Calculated properties

formula  symmetry  system  functional  result
F<sub>3</sub>PdTl  Pm-3m  -  PBEsol+DMFT  largest lasting moment of a d shell in the paramagnet 1.821 μB; largest instantaneous moment of a d shell 1.866 μB
Li<sub>2</sub>MnO<sub>6</sub>Te  C2  neutral lithium vacancy (6-fold site), 30-atom cell  PBEsol+DMFT  largest lasting moment of a d shell in the paramagnet 2.906 μB; largest instantaneous moment of a d shell 3.131 μB
C<sub>3</sub>MoNTi<sub>3</sub>  Cm  -  PBEsol+DMFT  largest lasting moment of a d shell in the paramagnet 0.090 μB; largest instantaneous moment of a d shell 1.726 μB; mass enhancement of the quasiparticles 1.102
B<sub>4</sub>Mn  Pnnm  -  PBEsol+DMFT  largest lasting moment of a d shell in the paramagnet 0.446 μB; largest instantaneous moment of a d shell 1.793 μB; mass enhancement of the quasiparticles 1.860